{"compound": "monoclinic K2GeSeTe", "space_group": "P21/m", "method": "HSE06", "computed electronic band gap [eV]": 1.26}
{"compound": "monoclinic PbB2SeS3", "space_group": "C2", "method": "CAM-B3LYP", "computed electronic band gap [eV]": 5.54}
{"compound": "cubic Sr5Mg3Ge4", "space_group": "P-43m", "method": "B3LYP", "computed electronic band gap [eV]": 1.43}
{"compound": "monoclinic CaClI", "space_group": "C2/m", "system": "+3% uniaxial strain along [001]", "method": "r2SCAN+D3(BJ)", "computed electronic band gap [eV]": 4.56}
{"compound": "rhombohedral ZrTe2", "space_group": "R-3m", "system": "-2.4% uniaxial strain along [11-20]", "method": "r2SCAN+D3(BJ)", "computed electronic band gap [eV]": 0.00}
{"compound": "TaMoCN", "space_group": "Pmn21", "method": "HSE06", "computed electronic band gap [eV]": 0.00}
{"compound": "monoclinic Ca2CdIBr5", "space_group": "Cm", "system": "+2.4% uniaxial strain along [010]", "method": "r2SCAN+D4", "computed electronic band gap [eV]": 3.24}
{"compound": "YScIn2N4", "space_group": "I4/mmm", "system": "at 8 GPa", "method": "r2SCAN", "computed electronic band gap [eV]": 0.69}
{"compound": "tetragonal Ba2MgS2Br2", "space_group": "I4/mmm", "system": "+2% biaxial strain in the (100) plane", "method": "r2SCANh", "computed electronic band gap [eV]": 3.45}
{"compound": "MgZn2S3", "space_group": "P3m1", "system": "at 1 GPa", "method": "PBEsol+D3", "computed electronic band gap [eV]": 2.40}
{"compound": "hexagonal In2AlP3", "space_group": "P63mc", "method": "HSEsol", "computed electronic band gap [eV]": 1.91}
{"compound": "cubic MgScCu4", "space_group": "F-43m", "system": "+2% uniaxial strain along [111], other dimensions held", "method": "LDA", "computed electronic band gap [eV]": 0.00}
{"compound": "cubic Mo3Co", "space_group": "Pm-3n", "system": "on the lattice of Mo3Al", "method": "HSE06", "computed electronic band gap [eV]": 0.00}
{"compound": "Cd2HfO4", "space_group": "C2/m", "method": "HSE06", "computed electronic band gap [eV]": 3.17}
{"compound": "beta-Ge3N4", "space_group": "P63/m", "system": "-2% biaxial strain in the (10-10) plane", "method": "HSE06", "computed electronic band gap [eV]": 3.87}
{"compound": "scheelite LuVO4", "system": "+2.4% biaxial strain in the (110) plane", "method": "HSE06", "computed electronic band gap [eV]": 4.06, "experimental value": "unstrained LuVO4 (I41/amd): band gap = 3.8 eV (single crystal)"}
{"compound": "orthorhombic InGaAl2N4", "space_group": "Amm2", "system": "-1% biaxial strain in the (001) plane", "method": "HSE06", "computed electronic band gap [eV]": 2.91}
{"compound": "BaRh2As", "space_group": "R-3m", "method": "HSE06", "computed electronic band gap [eV]": 0.00}
{"compound": "tetragonal Rb2HgO2", "space_group": "I4/mmm", "method": "HSE06@PBE", "computed electronic band gap [eV]": 3.67}
{"compound": "hexagonal TaNi2", "space_group": "P6/mmm", "system": "on the lattice of MoNi2", "method": "HSE06", "computed electronic band gap [eV]": 0.00}
{"compound": "BaMnAs", "space_group": "P4/nmm", "method": "BEEF-vdW", "computed electronic band gap [eV]": 0.00}
{"compound": "tetragonal PtRhB2", "space_group": "I-4m2", "system": "at 1.5 GPa", "method": "HSE06", "computed electronic band gap [eV]": 0.00}
{"compound": "Mg4SnSiO8", "space_group": "P3m1", "method": "RS-DDH", "computed electronic band gap [eV]": 6.26}
{"compound": "monoclinic Rb2ThSnS4", "space_group": "P2/m", "method": "r2SCAN+SOC", "computed electronic band gap [eV]": 1.68}
{"compound": "monoclinic Rb2TlInO4", "space_group": "P2/m", "system": "+2% biaxial strain in the (010) plane", "method": "r2SCAN0", "computed electronic band gap [eV]": 3.39}
{"compound": "tetragonal Nb2MoCo", "space_group": "P4/mmm", "system": "+1.2% uniaxial strain along [001]", "method": "HSE06", "computed electronic band gap [eV]": 0.00}
{"compound": "TaRu4Al3", "space_group": "P4/mmm", "method": "HSE06", "computed electronic band gap [eV]": 0.00}
{"compound": "tetragonal YMo2Al4", "space_group": "I4/mmm", "method": "TPSS", "computed electronic band gap [eV]": 0.00}
{"compound": "InAl7N5AsP2", "space_group": "Pm", "system": "+1% uniaxial strain along [010]", "method": "HSE06", "computed electronic band gap [eV]": 0.50}
{"compound": "trigonal CdSnF6", "space_group": "P312", "method": "QSGW", "computed electronic band gap [eV]": 9.52}
{"compound": "orthorhombic ordered Al0.75Ga0.25P", "space_group": "Amm2", "method": "r2SCAN", "computed electronic band gap [eV]": 1.60}
{"compound": "orthorhombic Ba2CdO3", "space_group": "Immm", "method": "HSE06", "computed electronic band gap [eV]": 3.10}